When CsVAs2O7 [No. 5] (+1.5% equibiaxial strain in (010)) is calculated with LAK, the highest spin moment of any atom is 1.860 μ_B.
We ran vdW-DF2 on MnNiF6 [No. 148] and found that its mean atomic volume is 12.0 A^3/atom.